According to DFT-r2SCAN, DyHfN2 (R-3m) has a shear modulus of 167 GPa and a Young's modulus of 402 GPa. According to r2SCAN+U, LiCo$_{2}$P$_{5}$O$_{15}$ (Pc, #7) has a shear modulus of 37 GPa and a Young's modulus of 95 GPa. At the r2SCAN+rVV10 level, ZnInGaSe$_{4}$ (I$\bar{4}$, #82) shows a shear modulus of 23 GPa and a Young's modulus of 58 GPa. At the r2SCAN+U level, Mg5VO6 (C2/m) shows a shear modulus of 129 GPa and a Young's modulus of 309 GPa. According to r2SCAN+rVV10, Nd2Te (I4/mmm) has a shear modulus of 31 GPa and a Young's modulus of 80 GPa. According to DFT-r2SCAN, Zr6O (P-31m) has a shear modulus of 54 GPa and a Young's modulus of 141 GPa. According to DFT-r2SCAN, Ti$_{4}$WC$_{5}$ (R$\bar{3}$m, #166) has a shear modulus of 213 GPa and a Young's modulus of 513 GPa. At the r2SCAN+rVV10 level, ZnInON (P3m1, #156) shows a shear modulus of 46 GPa and a Young's modulus of 124 GPa.